Simulation summary

Formula; Symmetry; System; Method; Remark; Result
cubic CuIn; Pm-3m; -; PBE; -; "density of states within about 0.2 eV of the Fermi level 0.396 states/eV per atom; energy relative to the P3m1 structure -65.33 meV/atom"
rhombohedral La2MnFeO6; R-3; -; LDA; not the ground state; "density of states within about 0.2 eV of the Fermi level 0.304 states/eV per atom; spin polarisation near the Fermi level -100 %; largest spin moment on one atom 3.772 μB"
orthorhombic Fe2CoPt; Pmmm; in the Fe2CoNi lattice; LDA; -; "density of states within about 0.2 eV of the Fermi level 1.595 states/eV per atom; mean Fermi velocity 2.336 10⁵ m/s; spin polarisation near the Fermi level 42.19 %; largest spin moment on one atom 1.820 μB"
MgCu2-type ScAl2; -; -; PBE; -; "density of states within about 0.2 eV of the Fermi level 0.608 states/eV per atom; shear modulus (Hill average) 69.10 GPa; Young's modulus (Hill average) 164.4 GPa; elastic constant C11 189.0 GPa; elastic constant C12 37.89 GPa; elastic constant C44 65.10 GPa"
hexagonal MoNbSe4; P-6m2; (0001) plane strained biaxially by +1.6%; PBE+D3(BJ); -; "density of states within about 0.2 eV of the Fermi level 0.476 states/eV per atom; energy relative to the unstrained cell 6.020 meV/atom; mean in-plane stress, positive in tension 3.081 GPa"
trigonal CdPbAsCl; P3m1; at a pressure of 4.5 GPa; vdW-DF-cx; -; density of states within about 0.2 eV of the Fermi level 0.198 states/eV per atom
rhombohedral GaNbCGe; R3m; -; PBE; -; "density of states within about 0.2 eV of the Fermi level 0.433 states/eV per atom; mean Fermi velocity 6.043 10⁵ m/s"
face-centered cubic Ti; -; -; r2SCAN; -; "density of states within about 0.2 eV of the Fermi level 1.566 states/eV per atom; mean Fermi velocity 3.501 10⁵ m/s"
trigonal PdCo2Si6; P-3m1; -; LDA; -; density of states within about 0.2 eV of the Fermi level 0.260 states/eV per atom
B4N3As; Pmm2; on the lattice of B4N3P; LDA; -; density of states within about 0.2 eV of the Fermi level 0.047 states/eV per atom
tetragonal PbHg3SeTe3; P4/mmm; -; optB86b-vdW; doubtful; density of states within about 0.2 eV of the Fermi level 0.470 states/eV per atom
SnCuO2; P4mm; -; r2SCAN+rVV10; -; "density of states within about 0.2 eV of the Fermi level 0.379 states/eV per atom; mean Fermi velocity 3.716 10⁵ m/s"
rhombohedral Zr2FeAu3; R-3m; -; r2SCAN; doubtful; density of states within about 0.2 eV of the Fermi level 0.869 states/eV per atom
NbSeTe; P-6m2; -; PBE; -; density of states within about 0.2 eV of the Fermi level 1.050 states/eV per atom
YScBN3; I4mm; -; LDA; -; density of states within about 0.2 eV of the Fermi level 0.051 states/eV per atom
hexagonal ReB2; -; -; PBEsol; -; density of states within about 0.2 eV of the Fermi level 0.207 states/eV per atom